At the LDA level, trigonal ordered Hf₀.₅Ti₀.₅NbCN (space group P3m1, trigonal) (+2% axial strain in the [112̄0] direction) shows a density of states within about 0.2 eV of the Fermi level of 0.222 states/eV per atom, an energy relative to the unstrained cell of 6.168 meV/atom and a uniaxial stress, positive in tension of 9.496 GPa.

At the r2SCAN level, orthorhombic yttrium scandium indium nitride YSc₂In₂N₅ (space group Imm2, orthorhombic) (remark: doubtful) shows a hole mass (harmonic mean over directions) of 0.443 m_e.